We ran DFT (PBEsol) on Nb substituting for Pt in VPt3 (Pm-3m) (1 in 24) and found that its D(E) averaged from about 0.4 eV below to about 0.4 eV above E_F is 1.058 states/eV per atom, its spin polarisation in the vicinity of the Fermi level is 53.07 % and its largest single-site spin moment (m_max) is 1.453 Bohr magnetons.
We ran r2SCAN meta-GGA on a neutral Ge vacancy (VGe) (5-fold site) in Fe₂Ge₃ (P4̄c2) (supercell size: 40 atoms) (remark: doubtful: the cells may be in different spin or electronic states, so their differences needn't come from the stated change) and found that its mean radial displacement of the defect's first coordination shell (positive outward) is -0.082 Å and its maximum host-atom displacement is 0.613 Å.
When C on the Si site (CSi) in C40 MoSi₂ (sublattice concentration 1/18) is calculated with PET-OMat-S (machine-learned potential), the ΔE_sub is 3.6 eV.
We ran r2SCAN meta-GGA on SnZn₂Ru₄Ge (P4/mmm) and found that its D(E) averaged from about 0.4 eV below to about 0.4 eV above E_F is 0.865 states/eV per atom.
We ran r2SCAN meta-GGA on neutral He at an interstitial site (Heᵢ) in Sc₅Te₄ (I4/m) (supercell size: 27 atoms) and found that its D(E) averaged from about 0.4 eV below to about 0.4 eV above E_F is 0.985 states/eV per atom.
We ran rev-vdW-DF2 on a 2D form of 1T-SnS₂ (thickness of 3 layers) and found that its ionization energy is 6.8 eV. In experiments on SnS2 (P-3m1), the ionisation energy is 6.54 eV.
We ran rSCAN on AlSiO₃ (P3̄1m) and found that its harmonic mean of the directional hole effective masses is 0.850 m_e.
When a RhMoP(010) slab (Pnma) (3.9 Å slab) is calculated with HISS, the calculated VBM–CBM gap is 0.0 eV.
We ran DFT (PBEsol) on a thin film exposing the (010) face of Bi₅Sb₇ (approximately 13 Å in thickness, {11-20}-oriented with respect to the parent hexagonal axes) and found that its ionization energy is 4.3 eV.
When NbZrSb (Pnma) is calculated with DFT-LDA, the D(E) averaged from about 0.4 eV below to about 0.4 eV above E_F is 0.518 states/eV per atom.
We ran DFT (PBEsol) on a rutile VO₂(101) slab (P4₂/mnm) (11.9 Å slab) and found that its D(E) averaged from about 0.2 eV below to about 0.2 eV above E_F is 0.394 states/eV per atom, its spin polarisation in the vicinity of the Fermi level is 72.41 % and its largest single-site spin moment (m_max) is 1.097 Bohr magnetons.
We ran r2SCAN meta-GGA on a ZnAuPd₂(110) slab (Fm3̄m) (4.4 Å slab) and found that its surface formation energy is 1.2 J m⁻².